Computed values

DD-RSH-CAM predicts that Sc substituting for Mg in tetragonal F2Mg (remark: this method missed its lab check) has a highest stable charge of 1 e.